First-principles data

compound; space group; case; functional; remark; result; experiment
cubic SbNa3; -; -; PBE+D3(BJ); -; energy of formation -0.45 eV/atom; SbNa3 (P63/mmc): formation enthalpy = -197.6 kJ/mol
hexagonal tantalum(IV) selenide (TaSe2); P63/mmc, hexagonal; (0001) biaxial strain, ε = +1.5%; PBE+D3(BJ); -; lowest optical phonon at the zone centre (negative if imaginary) 18.44 cm⁻¹; -
cubic Nb4N; Pm-3m, cubic; -; GGA-PBEsol; -; "density 8.325 g/cm³; mean distance to the nearest neighbour 2.303 Å; lattice constant a 4.253 Å; mean distance from the Nb site to its first shell of neighbours 2.714 Å"; -
rock-salt cadmium(II) telluride; -; -; r²SCAN; -; "density of states within about 0.2 eV of the Fermi level 0.335 states/eV per atom; mean Fermi velocity 5.238 10⁵ m/s"; -
monoclinic Cd4SSeTe2; Pm, monoclinic; -; r²SCAN; -; mean electron mass 0.11 m_e; -
cubic MoCo2Al; Fm-3m, cubic; under uniaxial strain of +3% in the [001] direction, other dimensions fixed; DFT-LDA; -; "mean distance to the nearest neighbour 2.521 Å; shortest distance from Al to its first shell of neighbours 2.521 Å; longest distance from Al to its first shell of neighbours 2.521 Å"; -
trigonal GeSSe; P3m1, trigonal; -; r²SCAN+rVV10; -; mean electron mass 0.38 m_e; -
trigonal Ti2HfCN2; P3m1, trigonal; (0001) biaxial strain, ε = -1.2%; RPBE; -; volume 10.6 Å³/atom; -
cubic lithium zinc nitride (LiZnN); P-43m, cubic; -; PET-MAD-S 1.6 (machine-learned potential); -; bulk modulus 108 GPa; -
monoclinic Sn3TeSSe4; Cm, monoclinic; -; GGA-PBEsol; -; "density 5.847 g/cm³; mean distance to the nearest neighbour 2.680 Å; lattice constant a 6.642 Å; lattice constant b 11.51 Å; lattice constant c 6.180 Å; β of the conventional cell 90.43 °"; -
trigonal SnSi3O8; P3, trigonal; at 1.5 gigapascals; r²SCAN; -; mean electron mass 0.73 m_e; -
orthorhombic RhCu3; Cmmm, orthorhombic; (001) biaxial strain, ε = +1.5%; GGA-PBE; without LO-TO splitting; top optical phonon 239 cm-1; -